First-principles data

We ran HSE06 + SOC on negative charge carriers (e⁻) in BiInSe3 (space group R3m) and found that its maximum S²σ/τ at 300 K is 5.8 ×10¹⁰ W/(m K² s).
We ran r2SCAN + SOC on K2MnBr5 (space group I4mm) and found that its magnetocrystalline anisotropy K is -0.032 MJ/m³ and its magnetocrystalline anisotropy energy is -0.052 meV per magnetic atom.
We ran r2SCAN + SOC on YFeAl2 (space group Cmcm) and found that its magnetocrystalline anisotropy K is 0.48 MJ/m³, its magnetocrystalline anisotropy energy is 0.22 meV per magnetic atom, its magnetocrystalline anisotropy field μ₀H_A is 3.6 T, its magnetic hardness parameter is 2.31 and its upper bound on (BH)_max is 22 kJ/m³.
We ran r2SCAN+U on EuZrS3 (space group Pnma) and found that its antiferromagnetic ordering temperature is 2.9 K, its T_ord (mean field) is 3.8 K, its Weiss constant θ is -1.5 K, its energy span of the magnon dispersion is 0.41 meV, its fastest spin-wave speed is 0.15 km/s and its lowest magnon velocity is 0.07 km/s.
We ran hybrid DFT (HSE06) on CoAlF5 (space group Immm) and found that its calculated E_g is 5.2 eV.
We ran DFT (r2SCAN) on the 197Au Mössbauer parameters of BaAuZn2Ga (space group Imm2) and found that its Au Mössbauer ΔE_Q is 3.13 mm/s, its EFG tensor eigenvalue V_zz for Au is 28.5 ×10²¹ V/m² and its electric field gradient asymmetry η at the gold nucleus is 0.47.
When PdPtCu4 (space group Cmcm) is calculated with DFT (r2SCAN), the EFG tensor eigenvalue V_zz for Pt is 4.53 ×10²¹ V/m² and the electric field gradient asymmetry η at the platinum nucleus is 0.17.
When La6IrBr10 (space group P-1) is calculated with r2SCAN+rVV10, the energy above the convex hull is 36 meV per atom, the cohesive energy (E_coh) is 4.77 eV per atom, the mass per unit volume is 5.04 g/cm^3 and the E_form (SOC) is -1.954 eV per atom.